Calculated properties

With PBEsol ΔSCF on r²SCAN+rVV10 geometries, we obtain for a C atom (in C5H7O2; bonded to H and 2 C) of reacted acetylacetone (enol) (split into C5H7O2 (on Al) and H (on O)) on clean α-Al2O3(0001) (θ = 0.73 nm⁻²) (remark: not checked against measurements; other products may be lower) a C 1s binding energy shift relative to C bonded to H and 2 C in gas-phase acetylacetone of -0.35 eV. With RPBE ΔSCF on r²SCAN+rVV10 geometries, we obtain for a C atom (in C8H10O2Ru; bonded to 2 H, C and Ru; one of 2 alike) of the adsorbed product of the step Ru(dmbd)(CO)3 → Ru(dmbd)(CO)2* + CO* (dmbd = 2,3-dimethylbutadiene) on Ru(0001)-(2×2) with 0.25 ML of O in hcp sites (θ = 0.99 nm⁻²) (remark: not checked against measurements; the product may have lower forms) a core-level C 1s binding-energy shift (relative to C bonded to 2 H, C and Ru in gaseous Ru(dmbd)(CO)3, after adding the adsorbate-free surface's work function) of -1.21 eV. With PBEsol ΔSCF on r²SCAN+rVV10 geometries, we obtain for a C atom (in a molecule with no bond to the surface; bonded to 3 H and N; one of 2 alike) of intact adsorbed SiMe3(NMe2) on Si(100)-2×1 surface saturated with H–Si–Si–OH dimers, all oriented the same way within a row (θ = 0.85 nm⁻²) (remark: not checked against measurements) a ΔBE(C 1s) vs. C bonded to 3 H and 1 N in Me3SiNMe2(g) of -0.84 eV. With RPBE ΔSCF on r²SCAN+rVV10 geometries, we obtain for a C atom (in C8H10O2Ru; bonded to 3 C and Ru; one of 2 alike) of reacted tricarbonyl(2,3-dimethylbutadiene)ruthenium (split into C8H10O2Ru (on Mo and O) and CO (on Mo)) on Mo(110)-(2×1) with 0.5 ML of O in threefold hollow sites (θ = 0.89 nm⁻²) (remark: not checked against measurements; other products may be lower) a core-level C 1s binding-energy shift (relative to C bonded to 3 C and Ru in gaseous Ru(dmbd)(CO)3, after adding the adsorbate-free surface's work function) of -1.15 eV. With HSE06 ΔSCF on r²SCAN+rVV10 geometries, we obtain for a C atom (bonded to 2 H, C and Ga; C-C 1.53 Å, C-Ga 1.98 Å) of intact adsorbed GaEt3 on pristine monoclinic HfO2(-111) (θ = 0.76 nm⁻²) (remark: not checked against measurements) a core-level C 1s binding-energy shift (relative to C bonded to 2 H, C and Ga in gaseous GaEt3) of -1.18 eV. Calculations on C_Si–Hf_Si in alpha-quartz silica (charge 0, atom: C with 4 O at 1.36 to 1.41 Å, part of the defect) with HSE06 ΔSCF on r²SCAN geometries (remark: such values missed their lab check) yield a C 1s core-level binding energy shift relative to substitutional C on the Si site in charge state 0 of -0.56 eV. Calculations on a C atom (bonded to 4 Si at 1.85 to 1.92 Å; 3.1 Å from the defect's centre; 5.3 Å into the 4H-SiC from the interface) at a C vacancy (charge +2; 3.8 Å into the 4H-SiC from the interface) in a stack of SiO2 on 4H-SiC(11-20) with PBEsol ΔSCF on HSE06 geometries (remark: atoms' shifts narrowly missed their lab check; one small model of the interface) yield a C 1s core-level shift (CLS) referenced to the average binding energy inside the 4H-SiC with the defect absent of 0.96 eV, an initial-state (IS) core-level shift ΔEIS of C 1s, with the mean binding energy inside defect-free 4H-SiC taken as zero of 1.10 eV and a final-state term of ΔBE(C 1s) vs. avg. BE inside defect-free 4H-SiC of -0.14 eV. Calculations on a C atom (bonded to H, O and 2 C) of intact adsorbed iPrOH on bare cubic TaN(100), distorted (coverage 0.65 per nm²) with RPBE ΔSCF on r²SCAN+rVV10 geometries (remark: not checked against measurements; the thin slab distorts; the surface is metastable, as it has a lower form; the slab is probably too thin, so it may be 0.4 eV off; the hole is probably overscreened in this small cell) yield a core-level C 1s binding-energy shift (relative to C bonded to H, O and 2 C in gaseous iPrOH, after adding the adsorbate-free surface's work function) of -1.29 eV. With PBEsol ΔSCF on r²SCAN+rVV10 geometries, we obtain for a C atom (in C3H5O; bonded to 3 H and C) of reacted EtCOOH (split into C3H5O (on Ni and Si) and OH (on Si)) on bare (010) surface of NiSi (space group Pnma, b < a and b < c) (θ = 0.89 nm⁻²) (remark: not checked against measurements; the thin slab distorts; the surface is metastable, as it has a lower form; other products may be lower) a C 1s binding energy shift relative to C bonded to 3 H and C in gas-phase propionic acid, after adding the work function of the adsorbate-free surface of -1.82 eV. Calculations on a C atom (bonded to 2 H and C, and to Ir of the surface; one of 2 alike) of intact adsorbed C2H4 on bare Ir(111) (coverage 0.98 per nm²) with PBEsol ΔSCF on r²SCAN+rVV10 geometries (remark: not checked against measurements) yield a C 1s CLS (reference: C bonded to 2 H and C in C2H4 gas, adsorbate-free surface WF added) of -2.18 eV. With HSE06 ΔSCF on r²SCAN geometries, we obtain for C_Si–O_N in β-silicon nitride (charge +1, on the N site with 3 Si at 1.73 Å, atom: C with 3 N at 1.38 to 1.40 Å, part of the defect) (remark: such values missed their lab check) a C 1s core-level binding energy shift relative to substitutional C on the Si site in charge state 0 of 0.20 eV.